SCAN+rVV10 gives CdZn2Se3 in P3m1 (at 1.5 GPa) an average volume per atom of 24 Å³ per atom.
PBEsol gives hafnium diselenide in P2_1/c an average volume per atom of 22 Å³ per atom.
PBEsol+SOC predicts that Ga3AlSb4 in P-43m has an average volume per atom of 29 Å³ per atom.
HSE06 gives Mn2SiMoC4 in P3m1 an average volume per atom of 12 Å³ per atom.
LDA predicts that ZrP2O6F2 in P-3m1 ((0001) in-plane biaxial strain of +1%) has an average volume per atom of 13 Å³ per atom.
PBEsol predicts that HfPd5 in P2/m has an average volume per atom of 15 Å³ per atom.
rigid-ion Morse (force field) gives Zn2SnO4 in Cmmm an average volume per atom of 12 Å³ per atom.
PET-OMAD-S (machine-learned potential) predicts that Hg2SeTe in Pmn2_1 has an average volume per atom of 32 Å³ per atom.
LDA gives TaSi in P-6m2 an average volume per atom of 15 Å³ per atom.
TM gives LiZrIrSi in F-43m an average volume per atom of 15 Å³ per atom.
HISS+SOC gives Na2HfWO6 in R-3 an average volume per atom of 12 Å³ per atom.
PET-OMat-S+D3(BJ) (machine-learned potential) predicts that MgHgTe2 in P-4m2 ((001) in-plane biaxial strain of +0.5%) has an average volume per atom of 34 Å³ per atom.